(001)-oriented tetragonal Lu2BiO2 surface [I4/mmm, no. 139], top layer half a plane of Bi, then Lu by r2SCAN => outward shift δz of outer Bi atoms with respect to mid-slab -0.02 Å
Ba3Ta1.25Nb3.75O15 [P4/mbm, no. 127], disordered solid solution by r2SCAN => alloy mixing energy E_mix -1.6 meV/atom, interaction parameter Ω -0.040 eV per shared site, density 6.39 g/cm3, relative volume deviation from Vegard's law 0.0 %
monoclinic Cd2ZnTe3 [Cc, no. 9], Co substitutional on Zn (Co_Zn) by r2SCAN+rVV10 with HSE06 band edges => (0/-) CTL above the VBM 1.44 eV, (0/-) CTL below the CBM 0.32 eV
Zn4BeS5 [I-4m2], neutral Zn vacancy, site 4e at 0 0 0.2, Zn-rich by r2SCAN => ΔEf without atomic relaxation 4.69 eV, ΔM_net 0.0 Bohr magnetons
(101)-oriented tetragonal Y5Ga3 surface [P4/ncc, no. 130], top layer 2 Y, then Y by r2SCAN => work function Φ 3.07 eV
(131)-oriented monoclinic Sn5Se6 surface [C2/m, no. 12], top layer Sn5Se6, then Sn5Se6 by r2SCAN+rVV10 => scalar surface stress ½ Tr f (positive if tensile) 0.0 N/m
Ga0.923B0.077P [F-43m, no. 216], disordered solid solution by r2SCAN => average Ga–P nearest-neighbor distance 2.36 Å, average B–P nearest-neighbor distance 2.06 Å
(001)-oriented orthorhombic Mn5Co6Ga surface [Cmmm, no. 65], top layer Mn2Ga, then 3 Co by r2SCAN => work function Φ 3.91 eV
(210)-oriented orthorhombic K2Te3 surface [Pnma, no. 62], top layer KTe, then Te, from the bulk band edges by HSE06 => ionization potential (IP) 4.29 eV
rhombohedral ScInSe2 [R3m, no. 160], F substitutional on Se (F_Se), 3a site at (0, 0, 0.4) by r2SCAN+rVV10 with HSE06 band edges (remark: further charges may be stable) => (+/-) CTL above the VBM 0.09 eV, (+/-) CTL below the CBM 0.31 eV
(133)-oriented orthorhombic BaCu2P4 surface [Fddd, no. 70], top layer CuP2, then P by r2SCAN => scalar surface stress ½ Tr f (positive if tensile) 0.3 N/m
(Bi0.75Au0.25)2Se3 [R-3m, no. 166], disordered solid solution by r2SCAN+rVV10 (remark: Its Au was calculated without spin, though such an ion may have a moment. In our three tests the state with spin was the lower, so these values may be a wrong state's) => average Bi–Se nearest-neighbor distance 2.99 Å, average Au–Se nearest-neighbor distance 2.79 Å